First-principles data

- orthorhombic Co2Re3CrB3 (Amm2, orthorhombic), without spin polarization: r2SCAN volumetric mass density 14.01 g cm⁻³, cohesive energy of the solid 6.16 eV/atom, D(EF) 0.652 per eV per atom
- alpha-beryllium oxide: derived from r2SCAN and from AFQMC on cohesion (with the RPA's size correction) cohesive energy density (CED) by auxiliary-field QMC 0.904 eV/Å³
- monoclinic ScTl3O3 (P2_1/m, monoclinic): r2SCAN+rVV10 volumetric mass density 9.10 g cm⁻³, energy above the convex hull of competing phases 14 meV atom⁻¹, cohesive energy of the solid 4.65 eV/atom
- Ba3Ir2O9 (R-3m): r2SCAN+rVV10 energy change from FM to the most stable non-FM ordering -148 meV per magnetic atom